Simulation summary

PBEsol predicts that SnPb4SeTe4 (space group R3m, #160) (remark: doubtful) has an electron effective mass of 0.12 electron masses.